Simulation summary

Pd (Fd3̄m) by PBE → crystal density 10.88 g cm⁻³, mean nearest-neighbour (NN) spacing 2.731 Å, cell length a 7.304 Å, average first-shell bond length around the Pd site 2.856 Å [experiment: Pd (Fm-3m): density = 11.9 g/cm³]
AlN₃Sc₂ (P3̄m1), [0001] axis strained uniaxially by +1.6% by CHGNet 0.3.0+D3(BJ) (machine-learned potential) → V/N 10.2 Å3/atom
Cd3Hg3S4Se2 (P3m1) by Stillinger-Weber (force field) (remark: without LO-TO splitting) → highest optical phonon frequency at Γ 368 cm^-1
Pb4SeTe3 (R-3m), +1.2% biaxial strain in the (0001) plane by PBEsol → theoretical band-gap energy 0.45 eV
Mo₃N₂Ti (Imm2), (001) in-plane biaxial strain of +2%, no out-of-plane cell relaxation by PBE → theoretical band-gap energy 0.00 eV
CdHgS₂ (P3m1) by LDA → theoretical band-gap energy 0.34 eV
ZrZn3 (C2/m), on the lattice of ZrAl3 by PBEsol → mean nearest-neighbour (NN) spacing 2.761 Å, average distance from the Zn site to its 12 nearest neighbors 2.900 Å
S₃SeW₂ (P2/m) by HSE06@PBE → theoretical band-gap energy 1.40 eV
Zn2SSe (P3m1) by HSE06@PBE → theoretical lowest direct bandgap 2.554 eV
Br₂Ca₂CuO₂, two-dimensional (2D) nanosheet, in-plane strain: +2.4%, biaxial by PET-OMAD-S (machine-learned potential) (remark: without LO-TO splitting) → highest optical phonon frequency at Γ 543 cm^-1
La₅Sb₃ (P6₃/mcm) by PBE (remark: doubtful) → density of states within about 0.4 eV of the Fermi energy 1.079 states/eV per atom
AlGaIn₂Sb₄ (P4̄m2) by MACE-MPA-0 (machine-learned potential) → V/N 32.8 Å3/atom
HfO₉Pb₃Zr₂ (Cmmm) by PBEsol → cell length a 5.849 Å, b-axis lattice constant 17.60 Å, cell parameter along the c axis 4.114 Å, crystal density 8.834 g cm⁻³, mean nearest-neighbour (NN) spacing 2.191 Å
Mg₃O₄Zn (P4/mmm) by LDA → cell length a 2.957 Å, cell parameter along the c axis 8.350 Å, crystal density 4.601 g cm⁻³, mean nearest-neighbour (NN) spacing 2.079 Å
Al₅GaP₆ (P31m) by r2SCAN+D3(BJ)-ATM (remark: without LO-TO splitting) → highest optical phonon frequency at Γ 446 cm^-1
Si5Ge2Sn3 (R3m), -1.5% biaxial strain in the (0001) plane by PBEsol (remark: doubtful) → density of states within about 0.2 eV of the Fermi energy 0.178 states/eV per atom, strain energy 5.302 meV atom⁻¹